First-principles data

Crystal; Symmetry; Case; Method; Remark; Result
tetragonal Cs2KRbCa4Bi4; I4mm, No. 107; -; PBEsol; doubtful; reciprocal of the direction-averaged inverse hole effective mass 3.948 m_0
rhombohedral NaLi2Au3C6; R32, No. 155; -; r2SCAN; -; "reciprocal of the direction-averaged inverse hole effective mass 1.001 m_0; G_H 20.92 GPa; VRH Young's modulus 54.26 GPa; highest zone-center phonon frequency of the computed cell 2041 cm^-1; Poisson's ratio (Voigt–Reuss–Hill average) 0.296"
As2OS2; P1; sheet, 2 layers; r²SCAN+rVV10; -; reciprocal of the direction-averaged inverse hole effective mass 1.780 m_0
monoclinic Ag3I2ClBr6; C2/m, No. 12; -; PBEsol+D3; doubtful: the gap is so narrow that the bands may be inverted; reciprocal of the direction-averaged inverse hole effective mass 1.083 m_0